{"compound": "Al₅As₄Sb", "space_group": "#82", "system": "+0.8% uniaxial strain along [001]", "method": "SCAN", "calculated minimum direct energy gap [eV]": 1.982}
{"compound": "K₂H₂Se", "space_group": "#15", "system": "on the lattice of K2H2Te", "method": "DD-RSH-CAM", "calculated minimum direct energy gap [eV]": 5.097}
{"compound": "HfTi2S6", "space_group": "P-31m", "method": "HSE06+D3(BJ)", "calculated minimum direct energy gap [eV]": 1.436}
{"compound": "Ca₃AsIBr₂", "space_group": "#123", "method": "DFT (r2SCAN)", "calculated minimum direct energy gap [eV]": 1.775}
{"compound": "VIrGe", "space_group": "F-43m", "system": "on the lattice of VCoGe", "method": "hybrid DFT (HSE06)", "calculated minimum direct energy gap [eV]": 2.192}
{"compound": "CaAl2Se4", "space_group": "I422", "method": "PBE0", "calculated minimum direct energy gap [eV]": 4.494}
{"compound": "GeSi₄", "space_group": "#74", "method": "DFT (LDA)", "calculated minimum direct energy gap [eV]": 0.391}
{"compound": "Ag₃SbO₄", "space_group": "#218", "system": "+2% uniaxial strain along [110]", "method": "hybrid DFT (HSE06)", "remark": "doubtful", "calculated minimum direct energy gap [eV]": 0.849}
{"compound": "AuKH₂", "space_group": "#166", "method": "TASK", "calculated minimum direct energy gap [eV]": 5.291}
{"compound": "Mg₃CdS₂Te₂", "space_group": "#6", "system": "+1.5% biaxial strain in the (001) plane, other dimensions held", "method": "HISS", "calculated minimum direct energy gap [eV]": 2.207}
{"compound": "AuMgRbSe₂", "space_group": "#13", "system": "on the lattice of KMgAuSe2", "method": "DFT (PBEsol)", "calculated minimum direct energy gap [eV]": 2.163}
{"compound": "AlBP₂", "space_group": "#115", "system": "-1% biaxial strain in the (001) plane", "method": "hybrid DFT (HSE06)", "calculated minimum direct energy gap [eV]": 1.589}
{"compound": "Mg₂SrAs₂", "space_group": "#164", "system": "on the lattice of SrMg2P2", "method": "DFT (LDA)", "calculated minimum direct energy gap [eV]": 1.993}
{"compound": "Ga₂AlInP₄", "space_group": "#38", "system": "on the lattice of InAlGa2As4", "method": "hybrid DFT (HSE06)", "calculated minimum direct energy gap [eV]": 1.541}
{"compound": "MgI₂", "space_group": "#122", "method": "DFT (LDA)", "calculated minimum direct energy gap [eV]": 3.242}
{"compound": "Cd3ZnSTe3", "space_group": "R3m", "method": "HSEsol", "calculated minimum direct energy gap [eV]": 1.021}